DFT results

Formula	System	Method	Remark	Result
gas-phase dissociative electron attachment e⁻ + SiMe3(OMe) → SiMe2(OMe)⁻ + CH3	-	CCSD(T)//ωB97X-D3(BJ)	not checked against measurements	0 K thermochemical limit for the reaction 2.98 eV
amorphous Si46N32C26H28 (SiCN:H, [H] = 21 at.%)	reaction Si-C + H2O → Si-OH + H-C of one molecule with one Si-C bond, at one 2.08 Å bond picked as typical, with the attacked Si bonded to 1 H, 1 N and 2 C, and the leaving C to 1 H and 3 Si at angles of 93°, 120° and 138° to the bond	rev-vdW-DF2 on r²SCAN+rVV10 geometries	the same calculation in r2SCAN+rVV10 missed its lab check on reaction energies; the glass is a bond-switching model; other bonds change too; this glass's gap and easiest reactions may be those of defects	ΔrE relative to the infinitely separated molecule and glass, negative if exoergic -0.74 eV
N2O adsorbed on bare Si(100), with buckled dimers (p(2×2))	coverage 0.85 per nm², intact	RPBE-D3//r²SCAN+rVV10	the same calculation in r2SCAN+rVV10 missed its lab check; at best metastable, as a reacted form is lower in r2SCAN+rVV10	binding energy to the surface (negative if bound) -0.61 eV
isolated neutral Ni–Zr atom pair	lowest electronic state found	scalar-relativistic r²SCAN	-	energy of the highest occupied orbital at an internuclear distance of 0.25 Å -4.59 eV; energy of the highest occupied orbital at an internuclear distance of 0.3 Å -5.42 eV; energy of the highest occupied orbital at an internuclear distance of 0.35 Å -6.43 eV; energy of the highest occupied orbital at an internuclear distance of 0.4 Å -6.12 eV; energy of the highest occupied orbital at an internuclear distance of 0.45 Å -4.49 eV; energy of the highest occupied orbital at an internuclear distance of 0.5 Å -3.27 eV